BePbS2 in Pmc21, no. 26 by r2SCAN+SOC (remark: doubtful) => hole effective mass (harmonic mean over directions) 0.955 m_e
BaCu2O4 in I41/a, no. 88 by r2SCAN (remark: doubtful) => hole effective mass (harmonic mean over directions) 4.404 m_e
HfSnPtS6 in P3m1 by PBEsol => hole effective mass (harmonic mean over directions) 1.227 m_e
SrTiF6 (strontium hexafluorotitanate) in R-3m, no. 166 by LDA => hole effective mass (harmonic mean over directions) 2.582 m_e
RbMgAgTe2 in I-4m2, no. 119 by r2SCAN (remark: doubtful: two programs disagree under PBEsol) => hole effective mass (harmonic mean over directions) 0.904 m_e
BeZn5O6 in P31m by PBEsol => hole effective mass (harmonic mean over directions) 0.685 m_e, G_Hill 50.71 GPa, E_VRH 137.1 GPa, highest Γ-point phonon frequency of the simulation cell 698.9 cm^-1, energy of mixing ΔE_mix (reference states: BeO and ZnO, both in space group P63mc) 24.59 meV/atom, Poisson's ratio (Voigt–Reuss–Hill average) 0.351
ordered Cs0.2Rb0.8F in C2/m, no. 12 by PBEsol+D3(BJ) (remark: doubtful) => hole effective mass (harmonic mean over directions) 3.073 m_e
FeAlGa in Fdd2 by r2SCAN+rVV10 => hole effective mass (harmonic mean over directions) 0.272 m_e, energy of mixing ΔE_mix (reference states: FeAl2 and FeGa2, both in space group Fddd) -24.92 meV/atom
Ca4HgO5 in I4/m, no. 87 by PBEsol (remark: doubtful) => hole effective mass (harmonic mean over directions) 1.623 m_e
CaAg2S2 in P-3m1, no. 164 by TASK => hole effective mass (harmonic mean over directions) 0.571 m_e
In2Ga4AlP7 in Imm2 by TASK => hole effective mass (harmonic mean over directions) 0.327 m_e
NaBaAgPbSe4 in I-4, no. 82 by r2SCAN => hole effective mass (harmonic mean over directions) 1.313 m_e
CdIn2PbCl6 in R3, no. 146 by LDA => hole effective mass (harmonic mean over directions) 4.852 m_e
Ga2Si2O7 in C2/m by TASK => hole effective mass (harmonic mean over directions) 1.785 m_e
CaMg5P4 in P-3m1, no. 164 by PBEsol => hole effective mass (harmonic mean over directions) 0.309 m_e, G_Hill 35.74 GPa, E_VRH 90.00 GPa, C11 117.8 GPa, C12 50.45 GPa
BeSiSb2 in I-42d, no. 122 by r2SCAN => hole effective mass (harmonic mean over directions) 0.171 m_e